Simulation summary

Crystal & Space group & Functional & Result \\
\hline
Sr7Zr(BO3)6 & R-3 & r2SCAN & E_f -3.12 eV per atom \\
Ti6ZnGa & Pmm2 & r2SCAN & net magnetization 0.00 μB per atom \\